Simulation summary

r2SCAN meta-GGA gives InGaAl₁₀N₁₀As₂ [P1] a mean distance from In to its 4 nearest neighbours of 2.209 Å. DFT (PBEsol) gives a neutral Si-on-Ga antisite in Y2GaSi2 [P4/mbm] (30-atom cell) a density of states within about 0.4 eV of the Fermi level of 0.372 states/eV per atom. r2SCAN meta-GGA gives Sc₄PdGa₃ (110) [P4/mmm] (4.7 Å thick film) a density of states within about 0.2 eV of the Fermi level of 1.139 states/eV per atom. DFT-LDA gives HgZn₂Se₂Te (112̄0) [P3m1] (8.4 Å thick film) an electron affinity of 4.55 eV. r²SCAN+rVV10 predicts that ZrMoTe4 [Cm] has a volume of 27.7 Å³ per atom. r2SCAN meta-GGA gives tellurium at the selenium position (6-fold site) in ScAgSe₂ [R3m] (sublattice concentration 1/14) a lattice constant a of 3.951 Å, a lattice constant c of 21.42 Å, a mean distance from the doped site to its 6 nearest neighbours of 2.919 Å and a change in volume per atom of 1.473 %. DFT (PBEsol) gives AgLiCdSiSe₄ [I4̄] a hole mass (harmonic mean over directions) of 0.870 m_e and a median energy of the optical transitions of 4.773 eV. r²SCAN+D3(BJ)-ATM+SOC gives SrPtCuAl₅ (010) [Imm2] (18.2 Å thick film) a work function of 3.91 eV. r²SCAN+SOC predicts that LaBiTe [Pnma] has a volume of 33.3 Å³ per atom. HSE06 hybrid DFT gives cadmium at the palladium position in TaPd [P4/nmm] (sublattice concentration 1/16) a density of states within about 0.4 eV of the Fermi level of 0.442 states/eV per atom. HISS gives Pd₃CuZn (001) [Cmcm] (6.1 Å thick film) (remark: doubtful: it includes the strain energy of another functional's geometry) a surface energy of 1.42 J/m². DFT (PBEsol) predicts that Cu₂ZnSiS₂Te₂ [Fmm2] has a volume of 21.6 Å³ per atom. DFT (PBEsol) predicts that SmRh2Si2 [Fmmm] has a lattice constant a of 5.721 Å, a lattice constant b of 5.722 Å, a lattice constant c of 10.11 Å, a density of 8.279 g/cm³, a mean distance to the nearest neighbour of 2.531 Å and a mean distance from Sm to its 16 nearest neighbours of 3.183 Å. vdW-DF2 gives Mg2PdSn2 [I41/amd] (remark: doubtful: it includes the strain energy of another functional's geometry) a formation energy of -0.18 eV per atom. optB88-vdW predicts that Sn substituting for Ga in Hf2GaC [R3m] (1 in 7) has a density of states within about 0.4 eV of the Fermi level of 0.331 states/eV per atom. MACE-MPA-0 (machine-learned potential) gives zirconium at the tantalum position (next to 3 Nb and 5 W) in Ta₃NbW₈ [P3m1] (sublattice concentration 1/12) a substitution energy of 0.74 eV. PET-OMat-S (machine-learned potential) gives InGa₃N₂Sb₂ [C2] a bulk modulus of 78 GPa. r2SCAN meta-GGA gives the (111) surface of Sc6Sn2N [Fm-3m] (10.3 Å film) a mean distance to the nearest neighbour of 2.414 Å, a distance between the film's outermost nuclei of 7.821 Å and a shortest distance between two atoms of 2.198 Å. MEAM (force field) predicts that Ni₂MnFe [C2] has a shear modulus (Hill average) of 62.42 GPa, a Young's modulus (Hill average) of 166.5 GPa, a highest zone-centre vibration of the computed cell of 282.3 cm⁻¹, an energy of mixing from NiFe and NiMn in the P2/m structure of -8.556 meV/atom, a Poisson's ratio (Hill average) of 0.334 and a longitudinal speed of sound in a polycrystal of 5.530 km/s. DFT (PBEsol) predicts that the (100) surface of ScAl2Si [I-4m2] (9.7 Å film) has a density of states within about 0.2 eV of the Fermi level of 0.500 states/eV per atom. RPA@r²SCAN predicts that NbV₃Ir₄ [I4/mmm] (remark: doubtful: the cell and its end members may not have kept one structure) has an energy of mixing from NbIr and VIr in the P4/mmm structure of 0.217 meV/atom. r2SCAN meta-GGA predicts that germanium at the indium position (next to 12 Cu, 1 In and 3 Mg) in MgCu₈In₃ [Cm] (sublattice concentration 1/9) has a lattice constant a of 8.565 Å, a lattice constant b of 4.944 Å, a lattice constant c of 8.603 Å, a mean distance from the doped site to its 16 nearest neighbours of 2.915 Å and a change in volume per atom of -0.704 %. DFT (PBEsol) predicts that a neutral niobium-on-tellurium antisite defect (next to 3 Cu and 1 Nb) in Cu₆NbWTe₈ [P4̄m2] (supercell size: 32 atoms) has a density of states within about 0.4 eV of the Fermi level of 0.421 states/eV per atom. LC-ωPBE gives indium at the vanadium position in calcium metavanadate (CaV₂O₆) [C2/m] (sublattice concentration 1/6) a theoretical gap between filled and empty levels of 7.898 eV, a net spin moment of the cell of 2 μB and a largest spin moment on one atom of 0.869 μB. r2SCAN meta-GGA predicts that Y3IrPd2Al3 [P-62m] has a theoretical band gap of 0.00 eV. MACE-MPA-0 (machine-learned potential) gives La₂YRhPd₂Sn₃ (010) [Amm2] (6.5 Å thick film) a surface energy of 0.98 J/m². DFT (PBEsol) predicts that Rb₂In₂As₂O (010) [C2/m] (4.3 Å thick film) has an ionization potential of 2.67 eV. r2SCAN meta-GGA gives iron at the nickel position (next to 4 In and 8 Ni) in Ni₆InSb [P4/mmm] (sublattice concentration 1/24) a density of states within about 0.4 eV of the Fermi level of 0.640 states/eV per atom, a spin polarisation near the Fermi level of -14.91 %, a net spin moment of the cell of 4.028 μB and a largest spin moment on one atom of 3.083 μB. WC predicts that indium at the magnesium position (11-fold site) in BaMg₆Ag₄ [P6̄m2] (sublattice concentration 1/18) has a density of states within about 0.4 eV of the Fermi level of 0.516 states/eV per atom. DFT (PBEsol) predicts that Mo substituting for Ta (site 2 of 3) in Ta2NbW3 [C2/m] (1 in 12) has a substitution energy of -0.07 eV. r²SCAN+D3(BJ) gives bismuth at the tellurium position in K₃TaSeTe₃ [R3m] (sublattice concentration 1/12) a net spin moment of the cell of 1 μB and a largest spin moment on one atom of 0.304 μB. PET-OMAD-S+D3(BJ) (machine-learned potential) gives ZrTi3C2Se2 [P3m1] a formation energy of -1.27 eV per atom.